Computed values

compound & case & method & remark & result \\
\hline
hydroxylated α-cristobalite SiO2(101) with 4.9 single silanols per nm² & reaction O-H* + SiH(NMe2)3 → O-Si(NMe2)3* + H2 (first ligand exchange), 1.63 nm² cell & rev-vdW-DF2//r2SCAN+rVV10 & not checked against measurements & adsorption energy before reaction (negative if bound) -0.89 eV; reaction energy (from the separated reactants to the separated products) -1.75 eV; reaction energy (from the separated reactants to the adsorbed products, before desorption) -1.81 eV; desorption energy of the gaseous product 0.06 eV \\
(110) surface of silicon with every outermost atom terminated by a single fluorine atom & etch step (*Si)(*SiF)SiF2 + HF(g) → (*SiF)SiF3 + *SiH (HF breaking the Si-Si back bond; once the site has reacted with 1 F2), 1.25 nm² cell & HSE06-D3(BJ)//r2SCAN+rVV10 with a ωB97M-V cluster correction & not checked against measurements & adsorption energy before reaction (negative if bound) -0.27 eV; reaction energy (from the separated reactants to the product) -2.04 eV \\